Simulation summary

PtCoO2 delafossite, (11-20) face, film thickness 7.0 Å
functional: GGA-PBEsol
density of states within about 0.2 eV of the Fermi energy: 0.551 states/eV per atom

Nb2AsP (space group Imm2), (100) surface, 8.5 Å film
functional: revPBE
density of states within about 0.2 eV of the Fermi energy: 0.708 states/eV per atom